Computed values

crystal & functional & remark & valence band step from the substrate to the film [eV] & conduction band step from the substrate to the film [eV] \\
\hline
trigonal Tm2O2S (0001)/cubic Si (100) heterostructure, coincidence cell 2 & r2SCAN+rVV10 with HSE06 band edges & 4f levels left out & -2.31 & 0.711 \\